A neutral Zn antisite on the Te site (Zn_{Te}) in CdZnTe2 (space group P-4m2) (32-atom cell, from the pure elements) was studied in DFT-PBEsol, where its energy of formation equals 3.02 eV.
A neutral Co antisite on the Pd site (Co_{Pd}) (site 1 of 2) in RuCoPd2Si8 (space group P2/m) (24-atom cell, from the pure elements) was studied in DFT-r2SCAN (remark: doubtful: it includes the strain energy of another functional's geometry), where its energy of formation equals -0.42 eV.
Within DFT-PBEsol, a neutral vacancy on the Cu sublattice (V_{Cu}) in NbRuCuAl (space group Pmmm) (32-atom cell, from the pure elements) is found to have an energy of formation of 0.93 eV.
A neutral In antisite on the As site (In_{As}) (site 3 of 3) in In5P2As3 (space group Cm) (30-atom cell, from the pure elements) was studied in DFT (LDA) (remark: doubtful: it includes the strain energy of another functional's geometry), where its energy of formation equals 1.93 eV.
Within r²SCAN+rVV10, a neutral Mo interstitial in TiMoS2Se2 (space group P3m1) (24-atom cell, from the pure elements) is found to have an energy of formation of -0.90 eV.
Within DFT-PBE, a neutral Ag vacancy (next to 8 Ag and 4 Al) in AlAg (space group P4/mmm) (24-atom cell, Ag-rich) (remark: doubtful) is found to have an energy of formation of 0.68 eV.
Within DFT-PBE, a neutral In vacancy (next to 4 Sb) in In3Al3P2Sb4 (space group P3m1) (36-atom cell, from the pure elements) (remark: doubtful) is found to have an energy of formation of 1.25 eV.
Within PBE+D3(BJ), a neutral vacancy on the Se sublattice (V_{Se}) in Zn2SeS (space group P-4m2) (under +2% of biaxial strain in the (001) plane, 32-atom cell, from the pure elements) (remark: doubtful: it includes the strain energy of another functional's geometry) is found to have an energy of formation of 3.55 eV.
Neutral interstitial Sn (Sn_{i}) in diamond cubic tin (32-atom cell, from the pure elements) was studied in MACE-MPA-0 (machine-learned potential), where its energy of formation equals 1.85 eV.
Within DFT-PBEsol, a neutral vacancy on the K sublattice (V_{K}) in K2PtF6 (potassium hexafluoroplatinate(IV)) (space group P-3) (27-atom cell, from the pure elements) is found to have an energy of formation of 5.33 eV.
A neutral O vacancy in spinel CdIn2O4 (space group Fd-3m) (28-atom cell, from the pure elements) was studied in PBE+D3(BJ) (remark: doubtful: it includes the strain energy of another functional's geometry), where its energy of formation equals 3.67 eV.
Within PBE+D3(BJ), a neutral Au antisite on the Ag site (Au_{Ag}) in AgAuO (space group Cmme) (24-atom cell, from the pure elements) (remark: doubtful: it includes the strain energy of another functional's geometry) is found to have an energy of formation of 0.43 eV.
Within DFT-PBE, a neutral Pd vacancy in PdNiGe (space group P4/nmm) (24-atom cell, from the pure elements) (remark: doubtful: it includes the strain energy of another functional's geometry) is found to have an energy of formation of 1.06 eV.
A neutral Ga antisite on the Sb site (Ga_{Sb}) in CuAu-ordered InGaSb2 (32-atom cell, from the pure elements) was studied in DFT-PBEsol (remark: doubtful), where its energy of formation equals 0.79 eV.
A neutral C antisite on the Si site (C_{Si}) in SiC (silicon carbide) (space group Cmmm) (28-atom cell, C-rich) was studied in DFT (LDA) (remark: doubtful: it includes the strain energy of another functional's geometry), where its energy of formation equals 2.49 eV.
A neutral Se vacancy (site 4 of 7) in TiPt3SSe7 (space group P3m1) (36-atom cell, from the pure elements) was studied in MACE-MPA-0 (machine-learned potential) (remark: doubtful: it includes the strain energy of another functional's geometry), where its energy of formation equals 1.35 eV.
A neutral vacancy on the N sublattice (V_{N}) (next to 6 In) in YAl2In2N5 (space group R3m) (40-atom cell, from the pure elements) was studied in PET-OMat-S (machine-learned potential), where its energy of formation equals 1.27 eV.
A neutral Te vacancy (site 2 of 2) in Ge3STe2 (space group Cm) (24-atom cell, from the pure elements) was studied in DFT-PBEsol, where its energy of formation equals 2.17 eV.
Within PBE+D3, a neutral Hg interstitial in HgTe (space group P3221) (under +2.25% of biaxial strain in the (0001) plane, 24-atom cell, Te-rich) (remark: doubtful: it includes the strain energy of another functional's geometry) is found to have an energy of formation of 1.81 eV.
Within DFT-r2SCAN, a neutral C vacancy (site 4 of 4) in CaMgC4 (space group Cm) (24-atom cell, from the pure elements) (remark: doubtful: it includes the strain energy of another functional's geometry) is found to have an energy of formation of 2.77 eV.
Within DFT-PBE, a neutral C interstitial defect (C_{i}) in NiAl (nickel monoaluminide) (space group R-3m) (32-atom cell, Ni-rich) is found to have an energy of formation of 1.60 eV.
Within rVV10, a neutral vacancy on the Se sublattice (V_{Se}) in MoSeTe (space group P-6m2) (24-atom cell, from the pure elements) (remark: doubtful: it includes the strain energy of another functional's geometry) is found to have an energy of formation of 3.05 eV.
Within PBE+D3(BJ), neutral aluminum on the bismuth site in Al2SbBi (space group P-4m2) (32 atoms per supercell, pure elements as reference) (remark: doubtful: it includes the strain energy of another functional's geometry) is found to have an energy of formation of 1.50 eV.
A neutral Sb antisite on the In site (Sb_{In}) in Mg4InSb (space group R-3m) (24-atom cell, from the pure elements) was studied in PET-OMat-S (machine-learned potential), where its energy of formation equals -0.36 eV.
A neutral W vacancy in TiWN (space group P3m1) (27-atom cell, from the pure elements) was studied in DFT-PBEsol, where its energy of formation equals 2.12 eV.
Within DFT-PBE, a neutral Si vacancy (site 3 of 3) in Ni8GeSi3 (space group Pm) (24-atom cell, from the pure elements) (remark: doubtful: it includes the strain energy of another functional's geometry) is found to have an energy of formation of 1.79 eV.
Within DFT-PBE, a neutral Ge antisite on the Zr site (Ge_{Zr}) (site 2 of 2) in Zr2SiGeO8 (space group C2) (24-atom cell, from the pure elements) (remark: doubtful: it includes the strain energy of another functional's geometry) is found to have an energy of formation of 7.41 eV.
A neutral vacancy on the Al sublattice (V_{Al}) (6-fold site) in theta-alumina (30-atom cell, Al-rich) was studied in r²SCAN+D3(BJ)-ATM, where its energy of formation equals 13.49 eV.
Within SCAN, a neutral vacancy on the O sublattice (V_{O}) (site 3 of 4) in CdZn5O6 (space group R3) (24-atom cell, from the pure elements) (remark: doubtful: it includes the strain energy of another functional's geometry) is found to have an energy of formation of 4.41 eV.
A neutral vacancy on the N sublattice (V_{N}) (next to 1 Ga and 3 In) in In2GaAlN4 (space group Pm) (32-atom cell, from the pure elements) was studied in DFT-PBEsol (remark: doubtful: it includes the strain energy of another functional's geometry), where its energy of formation equals 1.96 eV.
Within PBE+D3(BJ), a neutral vacancy on the Te sublattice (V_{Te}) (site 5 of 5) in Bi3SbSTe5 (space group P1) (30-atom cell, from the pure elements) is found to have an energy of formation of 1.46 eV.
A neutral vacancy on the O sublattice (V_{O}) in calcite-type indium borate (space group R-3c) (40-atom cell, from the pure elements) was studied in PBE+D3 (remark: doubtful: it includes the strain energy of another functional's geometry), where its energy of formation equals 5.43 eV.